Relaxed structures from a DFT study of the gas-phase silylation TaBr5 + Si2Cl6 → Ta(SiCl3)Br4 + SiBrCl3

They can include metastable forms and fragments. Learned potentials proposed many of the starting structures.

The products' complex (5 Br, 6 Cl, 2 Si and 1 Ta atoms, singlet), relaxed in ωB97X-D3(BJ):
14
pbc="F F F"
Ta 1.293 -1.818 0.193
Br 0.374 2.189 1.527
Br 3.095 -0.167 0.179
Br -0.856 -2.867 -0.302
Br 0.822 -1.558 2.529
Br 2.677 -3.783 -0.123
Cl 1.193 1.598 -2.117
Si 0.425 -0.217 -1.62
Cl -1.449 -0.192 -2.406
Cl 1.552 -1.706 -2.608
Si -1.786 2.148 1.253
Cl -2.254 3.037 -0.493
Cl -2.692 3.111 2.776
Cl -2.396 0.224 1.212
